crystal & system & theory & bond length H-Sb (at the defect, 64-site cell, one k-point) [Å] & net spin moment [μB] \\
\hline
GaSb & H$_{i}$-V$_{Ga}$ associate, q = -2, C3v & r2SCAN & 1.712 & 0 \\